1. ZrCoNiAl (space group F-43m): PBE atomic volume 14 Å³/atom
2. AgCuZnF6 (space group R-3, No. 148): r2SCAN atomic volume 13 Å³/atom
3. Ba2H2O (space group P-3m1, No. 164): r2SCAN+rVV10 atomic volume 20 Å³/atom
4. CeFe4As12 (space group Im-3, No. 204): r2SCAN calculated density 7.42 g/cm^3, energy above the lowest-energy combination of other phases -36 meV atom⁻¹, energy of cohesion 3.69 eV per atom, DOS at the Fermi level 0.07 per eV per atom
5. Na3CuFeO4 (space group C2221, No. 20): r2SCAN calculated min. direct gap 0.68 eV
6. LiMgRuSn (space group F-43m, No. 216): r2SCAN atomic volume 16 Å³/atom
7. CeCuNTe (space group P4/nmm, No. 129): r2SCAN atomic volume 19 Å³/atom
8. NiScO3 (space group Cmcm, No. 63): r2SCAN+U magnetization M 0.0 μ_B/atom
9. MnFeGe (space group P4/nmm): r2SCAN calculated density 7.50 g/cm^3, energy above the lowest-energy combination of other phases 25 meV atom⁻¹, energy of cohesion 4.06 eV per atom, DOS at the Fermi level 0.51 per eV per atom
10. LiMnVO5 (space group P-6, No. 174): r2SCAN+U maximum magnetic moment on an individual atom 2.55 μB, μ_0M_s 0.00 T, magnetic energy difference ΔE = E_other − EFM (lowest-energy other order) -47.5 meV per magnetic atom
11. TlAl2AsO6 (space group P312): r2SCAN calculated density 5.14 g/cm^3, energy above the lowest-energy combination of other phases 71 meV atom⁻¹, energy of cohesion 5.14 eV per atom
12. Li9MoTc7O32 (space group Cm, No. 8): r2SCAN calculated density 3.50 g/cm^3, energy above the lowest-energy combination of other phases 34 meV atom⁻¹, energy of cohesion 4.99 eV per atom
13. BaSrMn2O6 (space group Fm-3m, No. 225): r2SCAN+U calculated density 6.23 g/cm^3, energy above the lowest-energy combination of other phases 104 meV atom⁻¹
14. BiHg3O4I (space group R3, No. 146): optB86b-vdW magnetization M 0.0 μ_B/atom
15. CuCo2O4 (copper cobaltite) (space group I41/amd, No. 141): r2SCAN atomic volume 9 Å³/atom
16. Ba2SiS4 (barium thiosilicate) (space group Pnma, No. 62): r2SCAN+rVV10 calculated density 3.83 g/cm^3, energy above the lowest-energy combination of other phases 15 meV atom⁻¹, energy of cohesion 4.99 eV per atom; vs experimental value: density 3.936 g/cm³ (orthorhombic, single crystal, X-ray density)
17. Na2HfSb2 (space group P-3m1), no spin: r2SCAN+rVV10 atomic volume 27 Å³/atom
18. tetragonal thallium indium diselenide: HSE06 calculated min. direct gap 1.21 eV; vs experimental value: smallest direct gap 1.36 eV (TlSe type, single crystal, forbidden direct transition, extrapolated to zero pressure, optical absorption)
19. U4CPO2 (space group C2/m): r2SCAN magnetization M 0.0 μ_B/atom
20. BaFe2O4 (barium monoferrite) (space group P6322, No. 182): r2SCAN+U calculated density 4.56 g/cm^3, energy above the lowest-energy combination of other phases 9 meV atom⁻¹; vs experimental value: BaFe2O4 (hexagonal, P63/mmc): density 4.78 g/cm³ (298 K, X-ray)
21. AgZnTaTe4 (space group P222, No. 16): the learned potential PET-MAD, at its own relaxed structure and not DFT's volume V after geometry optimisation with a machine-learned force field 34.53 Å³/atom, formation energy from a machine learning potential at its own optimized geometries -0.332 eV per atom, MLIP energy above competing phases (MLIP-relaxed structures) 64 meV atom⁻¹
22. NaGa2H7 (space group C2/c, No. 15): r2SCAN atomic volume 15 Å³/atom
23. HfTiMo (space group Imma, No. 74): PBE bulk elastic modulus 147 GPa
24. CsLi3Cd2Se4 (space group I-4m2, No. 119): r2SCAN atomic volume 26 Å³/atom
25. B3PO3 (space group R3): r2SCAN formation enthalpy -1.6 eV per atom
26. KCaRu4As4 (space group P4/mmm): r2SCAN bulk elastic modulus 65 GPa
27. LuYCl6 (space group Cc, No. 9): r2SCAN ion-clamped dielectric constant (r²SCAN) 2.87
28. Zr4VOs5 (space group P4/m, No. 83): PBE formation enthalpy -0.4 eV per atom
29. Rb4AuTlSn3 (space group Cc): PBE formation enthalpy -0.3 eV per atom
30. ThFe2Si2C (space group P4/mmm, No. 123): r2SCAN (remark: the magnetic order is undecided) maximum magnetic moment on an individual atom 1.88 μB, μ_0M_s 0.00 T, magnitude of the spin polarization at the Fermi level 0.0 %, magnetic energy difference ΔE = E_other − EFM (lowest-energy other order) -1 meV per magnetic atom
31. alpha-caesium molybdate: r2SCAN+U formation enthalpy -2.2 eV per atom; vs experimental value: formation enthalpy -1514.6 kJ/mol, or -2.2425 eV/atom (rhombic, 298 K)
32. AcBi2NiReO9 (space group Pna21, No. 33): r2SCAN+U (remark: the magnetic order is undecided) maximum magnetic moment on an individual atom 1.67 μB, μ_0M_s 0.12 T